Computed values

CHOH* → HCO* + H* on θ-CuAl2(101) (Al/Cu-terminated); rev-vdW-DF2; TS O···H distance (bond cleavage) 1.39 Å; abs(ν_imag) at the TS, rigid slab 1239 cm-1; total net Bader charge of the adsorbed species in the TS geometry -1.99 e; ΔZPE‡ (forward) -0.20 eV
CH3CH2OH(ads) → CH3CH2O(ads) + H(ads) on Mo(110) at a CO precoverage of 10.7 nm⁻², 1.12 nm² surface supercell; rev-vdW-DF2; TS O···H distance (bond cleavage) 1.21 Å; abs(ν_imag) at the TS, rigid slab 1012 cm-1; total net Bader charge of the adsorbed species in the TS geometry -0.23 e; ΔZPE‡ (forward) -0.20 eV
the reaction HCOOH* → HCOO* + H* on Ru(0001) precovered with 1.9 (Cp) per nm², 1.59 nm² cell; rev-vdW-DF2; TS O···H distance (bond cleavage) 1.32 Å; abs(ν_imag) at the TS, rigid slab 1046 cm-1; total net Bader charge of the adsorbed species in the TS geometry -0.41 e; ΔZPE‡ (forward) -0.16 eV